DFT results

With r²SCAN, we obtain for Pt4Zn2Zr3 [C2/m, no. 12] a closest Pt–Zn contact distance of 2.55 Å and a closest Zr–Pt contact distance of 2.74 Å.

Calculations on H3KNa2 [P-3m1, no. 164] with r²SCAN yield an in-plane (ab) electron effective mass of 0.50 m_0 and an effective electron mass in the c direction of 0.63 m_0.

Calculations on OS3Sn4 [Pmn2_1, no. 31] with r2SCAN+rVV10 yield a calculated direct-gap volume deformation potential aV of 1.57 eV and a bulk modulus (K) of 22.0 GPa.

Calculations on Ga2Na7P5 [P2_1/m, no. 11] with r2SCAN shifted to the HSE06 gap yield a n∞ of 2.73, an electronic part of the relative permittivity (εel) of 7.46, a refractive index at 589 nm of 3.21, a zero-frequency electronic birefringence Δn(0) of 0.162, a birefringence Δn at 589 nm of 0.223 and a photon energy at which the direct absorption coefficient reaches 1 μm⁻¹ of 2.06 eV.

Calculations on Sn4VZn [P4/mcc, no. 124] with r2SCAN + spin-orbit coupling yield a m_orb(V) for M ∥ c of -0.040 μ_B and a local orbital moment on V for spin quantisation along the a axis of -0.041 μ_B.

With r²SCAN, we obtain for BaPd5Sb2 [Immm] a plasma frequency of 3.27 eV, an RMS Fermi velocity of 4.27 ×10⁵ m/s, a ρ0 × λ of 20.9 ×10⁻¹⁶ Ω m², a minimum plasma frequency of 2.59 eV, a largest intraband plasma frequency of 3.90 eV and a product of resistivity and electron mean free path along the most favourable axis of 14.4 ×10⁻¹⁶ Ω m².

With r²SCAN, we obtain for Fe4InY [F-43m, no. 216] an imaginary part of the dielectric constant due to interband transitions at 0.5 eV of 138, an imaginary part of the dielectric constant due to interband transitions at 0.75 eV of 81, an imaginary part of the dielectric constant due to interband transitions at 1 eV of 38, an imaginary part of the dielectric constant due to interband transitions at 1.25 eV of 17, an imaginary part of the dielectric constant due to interband transitions at 1.5 eV of 19 and an imaginary part of the dielectric constant due to interband transitions at 2 eV of 23.

With r²SCAN, we obtain for AgTa(PO4)2 [C2/m] a mh* (2° from c*) of 6.7 m_0, a hole effective mass mh* at 2° from [100] of 11 m_0 and a hole effective mass along the b axis of 19 m_0.

Calculations on I3La5O10Te2 [C2/m, no. 12] with r²SCAN yield an average Bader volume of La of 19.3 Å^3, an average Bader volume of Te of 20.2 Å^3, an average Bader volume of I of 45.7 Å^3 and an average Bader volume of O of 14.8 Å^3.

Calculations on GeLaNi2Sn [P4/nmm, no. 129] with r²SCAN yield a product of resistivity and electron mean free path along the least favourable axis of 21.5 ×10⁻¹⁶ Ω m².

With HSE06, we obtain for F6MgTl2V [Fm-3m, no. 225] a magnitude of the largest V magnetic moment within atomic spheres of 2.31 μ_B.

Calculations on As2O4Pb [P2_1/c, no. 14] with r²SCAN yield an electric field gradient Vzz at Pb of -30.0 ×10²¹ V/m² and an EFG asymmetry (Pb) of 0.32.

With r²SCAN, we obtain for As4CsF13 [I-4, no. 82] an in-plane (ab) electron effective mass of 1.9 m_0 and an effective electron mass in the c direction of 9.6 m_0.

Calculations on In2Sc3Te6 [C2/m, no. 12] with r2SCAN+rVV10 yield an average imaginary part of the interband relative permittivity (800–2500 nm) of 3.5.

With r2SCAN+rVV10, we obtain for Ag2SeTe2 [P-1, no. 2] (remark: metallic, and in good metals electrons carry most of the heat) a Pugh's ductility index (B/G) of 2.55, a P-wave velocity VP of 2.71 km/s, a speed of sound (transverse waves) of 1.38 km/s, a Debye sound velocity vD of 1.54 km/s, a TD of 155 K and a minimum lattice thermal conductivity of 0.35 W/m-K.

Calculations on GaNi2Ta [P6_3/mmc, no. 194] with r²SCAN yield an average imaginary part of the interband relative permittivity (800–2500 nm) of 21.

Calculations on CaAu2Ga5 [Immm] with r²SCAN yield a product of resistivity and electron mean free path along the least favourable axis of 17.5 ×10⁻¹⁶ Ω m².

With r2SCAN+rVV10, we obtain for Br2Cl5Ge2Tl3 [I4/mmm, no. 139] an in-plane (ab) electron effective mass of 0.20 m_0 and an effective electron mass in the c direction of 19 m_0.

Calculations on Co2Ni3Pt3 [Immm] with r²SCAN yield a density of states at the Fermi level with spin-orbit coupling of 0.90 per eV per atom and a cohesive energy with SOC of 4.91 eV/atom.

Calculations on Cl8PbPuTl2 [P2/m, no. 10] with HSE06 yield a calculated minimum direct band gap of 1.53 eV.

Calculations on Pr3NiGa10 [Pmmm] with r²SCAN yield an average imaginary part of the interband relative permittivity (800–2500 nm) of 31.

With r²SCAN, we obtain for CaCoGa3 [I4mm] a plasma frequency of 3.53 eV, an RMS Fermi velocity of 3.84 ×10⁵ m/s, a ρ0 × λ of 16.5 ×10⁻¹⁶ Ω m², a minimum plasma frequency of 3.03 eV, a largest intraband plasma frequency of 3.75 eV and a product of resistivity and electron mean free path along the most favourable axis of 14.6 ×10⁻¹⁶ Ω m².

Calculations on C8H8CuN6O4 [P2_1/c, no. 14] with r2SCAN+rVV10 yield a 2p-projected electron count per N site in the occupied bands of 3.5, a N 2p-band center vs. VBM (occupied states) of -5.48 eV, a 1s-projected electron count per H site in the occupied bands of 0.6 and a H 1s-band center vs. VBM (occupied states) of -7.04 eV.

With r²SCAN, we obtain for BaP8 [P-1, no. 2] an elastic stiffness constant C11 of 77.7 GPa, an elastic stiffness constant C12 of 21.3 GPa, an elastic stiffness constant C13 of 23.6 GPa, an elastic stiffness constant C22 of 82.1 GPa, an elastic stiffness constant C23 of 22.9 GPa and an elastic stiffness constant C33 of 85.3 GPa.